First-principles data

| Formula | System | Theory | Remark | O K-edge XANES peak height (absolute cross section, peak 1 of 3) [Mb] | Cross section at the 2nd of 3 maxima in the O K-edge NEXAFS [Mb] | O K-edge XANES intensity at the top of peak 3 of 3 (as a cross section) [Mb] |
|---|---|---|---|---|---|---|
| low-density amorphous InGaZnO4 (5.24 g/cm³) | O atom (neighbours In at 2.06 Å (which has 5 O), In at 2.06 Å (6 O), In at 2.14 Å (5 O), In at 2.64 Å (6 O)), quenched sample no. 3, free of defects, convolved with a 1 eV broadening function, energies calibrated on the observed peak of ZnO | r2SCAN with a full core hole | not checked against measurements; a learned potential made the glass | 1.15 | 0.72 | 0.38 |